Calculated properties

We ran hybrid DFT (HSE06) on a substitutional Ta impurity at the vanadium site (next to 2 Ti, 3 V and 9 W) in Ti2V5W5 (P3m1) (substitution level 1/15) and found that its D(E) averaged from about 0.4 eV below to about 0.4 eV above EF is 0.882 states/eV per atom.

When the (100) surface of BaMnPF (P4/nmm) (5.9 Å film) is calculated with DFT (PBEsol) (remark: doubtful), the work function is 2.63 eV.